GGA-PBE gives WMo2(010) surface (Fmmm) (9.0 Å film) a near-Fermi-level density of states (DOS, window half-width ≈ 0.2 eV) of 0.936 states/eV per atom.
HSE06@PBE predicts that Zr3Si3N8 (R3) has a computed electronic band gap of 3.9 eV.